According to optB88-vdW//rev-vdW-DF2, the reaction Rh(CH2CHCH2)(CO)2* + O* → Rh(CH2CHCH2)(CO)* + CO2* on Rh(100) (remark: the same calculation in rev-vdW-DF2 missed its lab check; the saddle is only one stage's, and another may be higher; DFT didn't follow the whole path) has an activation energy relative to the separately adsorbed reactants of 1.07 eV. At the RPBE//rev-vdW-DF2 level, the reaction Ir(hfac)(CO)2* + O* → Ir(CF3C(O)CC(CF3)O)(CO)2* + OH* on Ir(100) (hfac: hexafluoroacetylacetonate) shows an activation energy relative to the separately adsorbed reactants of 1.24 eV.